DFT results

Formula & Symmetry & Functional & Average DOS within approximately ±0.2 eV of the Fermi level [states/eV per atom] \\
\hline
MgZn2SeTe2 & Immm & HSE06 & 0.125 \\